[r²SCAN+D3(BJ)] monoclinic In₃Ga₃S₂Te₄ in No. 8, lead at the gallium position (site 2 of 3), 1 in every 9 substituted: substitution energy = 0.81 eV
[hybrid DFT (HSE06)] hexagonal magnesium boron nitride (Mg₃BN₃) in No. 176, (0001)-oriented surface, t_film = 11.2 Å: surface energy = 0.71 J/m2
[PBEsol+SOC] (001) tetragonal UMn₄P₂ surface in No. 136, t_film = 5.4 Å (remark: doubtful): net magnetic moment = 0.69 μB/atom
[DFT (PBEsol)] LaHg2 in P6/mmm, (11-20) surface, 12.5 Å film: computed band gap = 0.00 eV
[DFT (LDA)] hexagonal Te₂Se in No. 186, 2D sheet, 1L nanosheet: mean electron effective mass = 0.09 m_e
[PBEsol0] cubic KTO (KTaO₃) in No. 221, zinc at the tantalum position, 1 in every 8 substituted: computed widest gap near the Fermi level = 3.138 eV, computed gap between filled and empty levels = 0.000 eV; vs experiment: KTaO3 (Pm-3m): band gap = 3.6 eV (n-type)
[rVV10] triclinic antimony sulfide (Sb₂S₃) in No. 2, silicon at the antimony position (site 3 of 4), 1 in every 16 substituted: net spin moment of the cell = 1 μB, largest spin moment on one atom = 0.222 μB
[DFT (PBEsol)] trigonal Co₂AlSi₂ in No. 164, gold at the aluminum position, 1 in every 6 substituted: substitution energy = 2.22 eV
[hybrid DFT (HSE06)] (101̄0) hexagonal CaPt₂In surface in No. 194, t_film = 11.8 Å (remark: doubtful: it includes the strain energy of another functional's geometry): surface energy = 1.25 J/m2
[PET-OMat-S (machine-learned potential)] Ti2C in I41/amd, K substituting for Ti, 1 in 16: substitution energy = 5.82 eV
[MACE-MPA-0 (machine-learned potential)] Sc3Fe7Ga2 in C2/m, neutral Sc vacancy (20-fold site), 36-atom cell, from the pure elements: formation energy = 2.82 eV
[DFT (PBEsol)] (010) monoclinic Ca₂ScOsO₆ surface in No. 14, t_film = 8.4 Å (remark: not the ground state): net magnetic moment = 0.29 μB/atom